DFT results

When Mn5Si3-type Nb$_{5}$Si$_{3}$ (-3% biaxial strain in the (11-20) plane) is calculated with DFT-PBE, the elastic strain energy is 32.33 meV atom⁻¹ and the avg. in-plane stress (+ = tension) is -10.62 GPa. When GaIn$_{3}$Te$_{2}$Se$_{2}$ (#156) (-1.5% uniaxial strain along [1-100]) is calculated with r2SCAN+rVV10, the elastic strain energy is 1.329 meV atom⁻¹ and the uniaxial stress σ (positive in tension) is -0.910 GPa. We ran DFT-PBEsol on Ag$_{13}$Mg$_{3}$ (#99) (-1% biaxial strain in the (001) plane) (remark: doubtful) and found that its elastic strain energy is 1.476 meV atom⁻¹. We ran r2SCAN+rVV10 on ordered Al$_{0.5}$Ga$_{0.5}$N (#156) (-1% biaxial strain in the (11-20) plane) and found that its elastic strain energy is 2.865 meV atom⁻¹ and its avg. in-plane stress (+ = tension) is -4.246 GPa.